Calculated properties

compound, symmetry, theory, remark, result
orthorhombic CuGeO3, -, r2SCAN, not the ground state, maximum site-projected spin moment 0.713 μ_B
Cl4La4SeTe3, Fmm2, rVV10, -, ΔEf -2.02 eV per atom
CuNbZn2, P4/mmm, HISS, -, calculated bandgap 0.00 eV
ordered Sn0.25Si0.5Ge0.25, Cm, r2SCAN, -, "highest Γ-point phonon frequency of the simulation cell 462.2 cm^-1; E_mix (ref. SnSi3 and SnGe3, both Cm) 8.692 meV/atom"